Simulation summary

Crystal	Space group	Method	Remark	Mean atomic volume [Å^3/atom]
Li2SrTe2	P-3m1	r²SCAN	-	28.9
WMoS₄	P6̄m2	GFN1-xTB (tight binding)	doubtful: it relaxed to a cell whose proportions differ from the given one's by over 8%	17.3